{"compound": "CuAgS", "space_group": "C2/m", "method": "r2SCAN+D3(BJ)", "remark": "doubtful: the cell and its end members may not have kept one structure", "mixing energy relative to Cu2S and Ag2S in the C2/m structure [meV/atom]": 11.44}
{"compound": "HfCo2Au", "space_group": "P4/mmm", "method": "r2SCAN+SOC", "net magnetization [μ_B/atom]": 0.23}